lithium barium sulfide Li2BaS2 (#139) by r²SCAN+rVV10 → elongation of the equilibrium morphology 1, particle flatness (Wulff model) 1.18, area-averaged γ of the equilibrium crystal shape (ECS) 0.622 J/m^2, E_f of a 5 nm nanoparticle -1.767 eV/atom, equilibrium morphology sphericity 0.89
zirconium cobalt antimonide Zr6CoSb2 (#189) by DFT-r2SCAN → elongation of the equilibrium morphology 1.06, particle flatness (Wulff model) 1, percentage of total facet area from the dominant form in the equilibrium morphology 40.4 %, area-averaged γ of the equilibrium crystal shape (ECS) 1.62 J/m^2, E_f of a 5 nm nanoparticle -0.342 eV/atom, equilibrium morphology sphericity 0.96
Sr3(PO4)2 (C2/c) by DFT-r2SCAN → elongation of the equilibrium morphology 1.03, area-averaged γ of the equilibrium crystal shape (ECS) 0.66 J/m^2, E_f of a 5 nm nanoparticle -3.053 eV/atom, equilibrium morphology sphericity 0.911
YVO3 (Pnma) by r²SCAN+rVV10 → elongation of the equilibrium morphology 1.02, particle flatness (Wulff model) 1.05, area-averaged γ of the equilibrium crystal shape (ECS) 1.77 J/m^2, E_f of a 5 nm nanoparticle -3.208 eV/atom, equilibrium morphology sphericity 0.938